First-principles data

According to PBEsol, PbCaSe2 in P4/mmm, no. 123 (remark: doubtful) has a mixing energy relative to CaSe and PbSe in the Fm-3m structure of 8.645 meV per atom.

According to PBEsol, Ca3PbSe4 in Pm-3m (remark: doubtful) has a mixing energy relative to CaSe and PbSe in the Fm-3m structure of 6.846 meV per atom.